Calculated properties

CF on Pt(111) | rev-vdW-DF2 | shortest bond from adsorbate C to surface Pt: 2.00 Å | C-F bond length within the adsorbate: 1.33 Å